Computed values

At the DFT-LDA level, a 2D sheet of PtSnNbSe4S2 (remark: doubtful: it includes the strain energy of another functional's geometry) shows a mixing enthalpy ΔH_mix with respect to NbSnPtS6 and NbSnPtSe6 in the same 2D structure of 2.441 meV/atom.